{"formula": "monoclinic GaScY2C2O2", "sg": "P2/m", "xc": "SevenNet-0 (machine-learned potential)", "ΔE_f [eV per atom]": -1.58}